Simulation summary

Task: estimate the PBE0-D3(BJ)//ωB97X-D3(BJ) result for gaseous NiCl2(py) (name: dichloro(pyridine)nickel) (remark: the singlet is spin-contaminated, so the true gap is probably about twice this).
Answer: singlet–triplet electronic energy gap (E_S − E_T) 0.48 eV

Task: estimate the r2SCAN-D4//ωB97X-D3(BJ) result for gaseous TiEtCl2⁻ (triplet, rearranged, anion of: dichloro(ethyl)titanium) (remark: the singlet is spin-contaminated, so the true gap is probably about twice this).
Answer: singlet–triplet electronic energy gap (E_S − E_T) 0.21 eV

Q: What does ωB97M-V//ωB97X-D3(BJ) give for gaseous WH2Cl⁺ (triplet, cation of: chlorodihydridotungsten) (remark: the singlet is spin-contaminated, so the true gap is probably about twice this)?
A: The singlet–triplet electronic energy gap (E_S − E_T) is 0.32 eV.

Q: What does ωB97M-V//ωB97X-D3(BJ) give for gaseous WOI⁺ (triplet, cation of: iodooxotungsten) (remark: the singlet is spin-contaminated, so the true gap is probably about twice this)?
A: The singlet–triplet electronic energy gap (E_S − E_T) is 0.29 eV.

Q: What does B2GP-PLYP-D3(BJ)//ωB97X-D3(BJ) give for gaseous Ti(OMe)2 (name: dimethoxotitanium) (remark: the singlet is spin-contaminated, so the true gap is probably about twice this)?
A: The singlet–triplet electronic energy gap (E_S − E_T) is 0.37 eV.

Q: What does PBE0-D3(BJ)//ωB97X-D3(BJ) give for gaseous TiCp(NH2) (name: amido(cyclopentadienyl)titanium) (remark: the singlet is spin-contaminated, so the true gap is probably about twice this)?
A: The singlet–triplet electronic energy gap (E_S − E_T) is 0.32 eV.

Task: estimate the ωB97M-V//ωB97X-D3(BJ) result for gaseous Sb(NH2) (name: amidoantimony) (remark: the singlet is spin-contaminated, so the true gap may differ much; a ground state's spin is unsure).
Answer: singlet–triplet electronic energy gap (E_S − E_T) 0.12 eV

Task: estimate the PBE0-D3(BJ)//ωB97X-D3(BJ) result for gaseous WOCl⁺ (triplet, cation of: chlorooxotungsten) (remark: the singlet is spin-contaminated, so the true gap is probably about twice this).
Answer: singlet–triplet electronic energy gap (E_S − E_T) 0.34 eV

Q: What does r2SCAN-D4//ωB97X-D3(BJ) give for gaseous Ti(OMe)⁺ (triplet, cation of: methoxotitanium) (remark: the singlet is spin-contaminated, so the true gap is probably about twice this)?
A: The singlet–triplet electronic energy gap (E_S − E_T) is 0.46 eV.

Q: What does PBE0-D3(BJ)//ωB97X-D3(BJ) give for gaseous MoCpCl2⁻ (triplet, anion of: dichloro(cyclopentadienyl)molybdenum) (remark: the singlet is spin-contaminated, so the true gap may differ much)?
A: The singlet–triplet electronic energy gap (E_S − E_T) is 0.33 eV.

Task: estimate the PBE0-D3(BJ)//ωB97X-D3(BJ) result for gaseous TeMe⁺ (triplet, cation of: methyltellurium) (remark: the singlet is spin-contaminated, so the true gap is probably about twice this).
Answer: singlet–triplet electronic energy gap (E_S − E_T) 0.36 eV

Task: estimate the r2SCAN-D4//ωB97X-D3(BJ) result for gaseous RuBr3⁺ (triplet, cation of: ruthenium tribromide) (remark: the singlet is spin-contaminated, so the true gap is probably about twice this; a ground state's spin is unsure).
Answer: singlet–triplet electronic energy gap (E_S − E_T) 0.31 eV

Task: estimate the r2SCAN-D4//ωB97X-D3(BJ) result for gaseous IrI2⁻ (triplet, anion of: iridium diiodide) (remark: the singlet is spin-contaminated, so the true gap is probably about twice this).
Answer: singlet–triplet electronic energy gap (E_S − E_T) 0.44 eV

Q: What does r2SCAN-D4//ωB97X-D3(BJ) give for gaseous In(NH3)⁻ (triplet, in loosely held pieces, anion of: ammineindium) (remark: the singlet is spin-contaminated, so the true gap is probably about twice this)?
A: The singlet–triplet electronic energy gap (E_S − E_T) is 0.10 eV.

Task: estimate the PBE0-D3(BJ)//ωB97X-D3(BJ) result for gaseous Al(AsH3)⁻ (triplet, anion of: (arsine)aluminium) (remark: the singlet is spin-contaminated, so the true gap is probably about twice this).
Answer: singlet–triplet electronic energy gap (E_S − E_T) 0.14 eV

Task: estimate the ωB97M-V//ωB97X-D3(BJ) result for gaseous Sn(OtBu)⁻ (triplet, anion of: (tert-butoxo)tin) (remark: the singlet is spin-contaminated, so the true gap is probably about twice this).
Answer: singlet–triplet electronic energy gap (E_S − E_T) 0.16 eV

Q: What does B2GP-PLYP-D3(BJ)//ωB97X-D3(BJ) give for gaseous RuHCl2⁻ (triplet, anion of: dichlorohydridoruthenium) (remark: the singlet is spin-contaminated, so the true gap is probably about twice this)?
A: The singlet–triplet electronic energy gap (E_S − E_T) is 0.37 eV.

Task: estimate the B2GP-PLYP-D3(BJ)//ωB97X-D3(BJ) result for gaseous MoCl4(NCMe)2 (name: bis(acetonitrile)tetrachloromolybdenum) (remark: the singlet is spin-contaminated, so the true gap is probably about twice this).
Answer: singlet–triplet electronic energy gap (E_S − E_T) 0.32 eV

Q: What does PBE0-D3(BJ)//ωB97X-D3(BJ) give for gaseous TaCl(NMe2)⁺ (triplet, cation of: chloro(dimethylamido)tantalum) (remark: the singlet is spin-contaminated, so the true gap may differ much; a ground state's spin is unsure)?
A: The singlet–triplet electronic energy gap (E_S − E_T) is 0.09 eV.

Q: What does r2SCAN-D4//ωB97X-D3(BJ) give for gaseous NbF2⁺ (triplet, cation of: niobium difluoride) (remark: the singlet is spin-contaminated, so the true gap is probably about twice this)?
A: The singlet–triplet electronic energy gap (E_S − E_T) is 0.09 eV.

Task: estimate the PBE0-D3(BJ)//ωB97X-D3(BJ) result for gaseous Sn(NEtMe)⁻ (triplet, anion of: (ethylmethylamido)tin) (remark: the singlet is spin-contaminated, so the true gap is probably about twice this).
Answer: singlet–triplet electronic energy gap (E_S − E_T) 0.17 eV

Q: What does ωB97M-V//ωB97X-D3(BJ) give for gaseous CoBr(CO)3 (name: bromotricarbonylcobalt) (remark: a ground state's spin is unsure)?
A: The singlet–triplet electronic energy gap (E_S − E_T) is 0.53 eV.

Q: What does r2SCAN-D4//ωB97X-D3(BJ) give for gaseous NbFCl2 (name: dichlorofluoroniobium) (remark: the singlet is spin-contaminated, so the true gap may differ much)?
A: The singlet–triplet electronic energy gap (E_S − E_T) is 0.17 eV.

Q: What does ωB97M-V//ωB97X-D3(BJ) give for gaseous WCl2(OH)⁻ (triplet, anion of: dichloro(hydroxo)tungsten) (remark: the singlet is spin-contaminated, so the true gap is probably about twice this; a ground state's spin is unsure)?
A: The singlet–triplet electronic energy gap (E_S − E_T) is 0.36 eV.

Q: What does r2SCAN-D4//ωB97X-D3(BJ) give for gaseous MoO(OH)⁻ (triplet, anion of: hydroxooxomolybdenum) (remark: the singlet is spin-contaminated, so the true gap is probably about twice this)?
A: The singlet–triplet electronic energy gap (E_S − E_T) is 0.12 eV.

Q: What does PBE0-D3(BJ)//ωB97X-D3(BJ) give for gaseous SeS (name: selenium monosulfide) (remark: the singlet is spin-contaminated, so the true gap is probably about twice this)?
A: The singlet–triplet electronic energy gap (E_S − E_T) is 0.23 eV.

Q: What does ωB97M-V//ωB97X-D3(BJ) give for gaseous W(O)Me2 (name: dimethyloxotungsten) (remark: a ground state's spin is unsure)?
A: The singlet–triplet electronic energy gap (E_S − E_T) is 0.08 eV.

Q: What does r2SCAN-D4//ωB97X-D3(BJ) give for gaseous TaCl2⁻ (triplet, anion of: tantalum dichloride) (remark: the singlet is spin-contaminated, so the true gap is probably about twice this; a ground state's spin is unsure)?
A: The singlet–triplet electronic energy gap (E_S − E_T) is -0.10 eV.

Q: What does r2SCAN-D4//ωB97X-D3(BJ) give for gaseous TiH3⁺ (triplet, rearranged, cation of: titanium trihydride) (remark: the singlet is spin-contaminated, so the true gap is probably about twice this)?
A: The singlet–triplet electronic energy gap (E_S − E_T) is 0.59 eV.

Q: What does ωB97M-V//ωB97X-D3(BJ) give for gaseous TaClBr⁺ (triplet, cation of: bromochlorotantalum) (remark: the singlet is spin-contaminated, so the true gap is probably about twice this)?
A: The singlet–triplet electronic energy gap (E_S − E_T) is 0.14 eV.

Task: estimate the r2SCAN-D4//ωB97X-D3(BJ) result for gaseous WHF2⁺ (triplet, cation of: difluorohydridotungsten) (remark: the singlet is spin-contaminated, so the true gap is probably about twice this).
Answer: singlet–triplet electronic energy gap (E_S − E_T) 0.25 eV

Task: estimate the ωB97M-V//ωB97X-D3(BJ) result for gaseous Fe(CO)4 (name: tetracarbonyliron) (remark: a ground state's spin is unsure).
Answer: singlet–triplet electronic energy gap (E_S − E_T) 0.45 eV